{"compound": "LaPbO2Cl", "space_group": "P2_1/m, No. 11", "method": "DFT-r2SCAN", "clamped-ion dielectric permittivity ε(∞)": 3.91, "frequency of the lowest-lying optic mode at the zone centre [1/cm]": 59, "maximum phonon frequency ω_max at Γ (with NAC) [1/cm]": 494, "mean polar phonon frequency [1/cm]": 134}
{"compound": "(C4H5O2N3)(NH3)", "space_group": "P1, No. 1", "method": "HSE06+D3", "clamped-ion dielectric permittivity ε(∞)": 2.67, "frequency of the lowest-lying optic mode at the zone centre [1/cm]": 73, "maximum phonon frequency ω_max at Γ (with NAC) [1/cm]": 3625}
{"compound": "scheelite scandium vanadate", "method": "DFT-r2SCAN", "clamped-ion dielectric permittivity ε(∞)": 5.53, "lowest optical phonon frequency [1/cm]": 185, "maximum phonon frequency ω_max at Γ (with NAC) [1/cm]": 914, "negative-permittivity bandwidth in the 770–1250 cm⁻¹ range [1/cm]": 88}
{"compound": "KNO", "space_group": "P-1, No. 2", "method": "DFT-r2SCAN", "clamped-ion dielectric permittivity ε(∞)": 2.53, "frequency of the lowest-lying optic mode at the zone centre [1/cm]": 66, "maximum phonon frequency ω_max at Γ (with NAC) [1/cm]": 1367}